Simulation summary

An O atom (bonded to 2 In, 1 Ga and 1 Zn at 1.87 to 2.30 Å) in amorphous In-Ga-Zn oxide (In:Ga:Zn = 2:3:1) (defect-free, quenched sample 5) was studied in r²SCAN with semicore states (remark: such values missed their lab check; a learned potential made the glass), where its NQCC C_Q for ¹⁷O equals -2.12 MHz.
a shorted capacitor of polar (Pca21) Hf0.5Zr0.5O2 (001) between Ti(0001) electrodes (8 cation planes thick, ordered alloy, hcp Ti strained to fit the film, abrupt single-domain model, polarization counted from cubic fluorite) was studied in r²SCAN+rVV10 (remark: the same calculation in HSE06 missed its lab check; the film became distorted at an interface), where its E_C − E_F at the interface that the polarisation points away from equals 0.94 eV, its n-type Schottky barrier with polarisation pointing towards the interface equals 0.45 eV, its Schottky barrier for holes Φ_Bp (P away from the contact) equals 3.64 eV and its φ_Bp at the interface where P points from the film into the electrode equals 4.13 eV.
The reaction In(CH3)3(g) → In(CH3)2* + CH3* (dissociative adsorption) at the two atoms of one dimer (bare As and bare As) on clean InAs(001)-β2(2×4) (the dimer is a top one, 2.96 nm² cell) was studied in r²SCAN+rVV10, where its zero-point vibrational contribution to the activation energy out of the adsorbed precursor state equals 0.01 eV, its ZPE(TS) − ZPE(separated reactants) equals 0.03 eV, its zero-point energy correction to the adsorption energy before reaction equals 0.02 eV and its change in zero-point energy from the separated reactants to the product equals 0.08 eV.
Within PBEsol, the band of the antisymmetric deformation of CH3 bonded to Si (6 modes per cell) at the reacting site after the step Ge-H* + SiMe3(NMe2) → Ge-SiMe3* + HNMe2 on Ge(111), with one H on each top Ge atom (1.2 nm² cell) (remark: the product may have lower forms) is found to have a harmonic freq. (intensity-weighted avg.) of 1382 cm-1.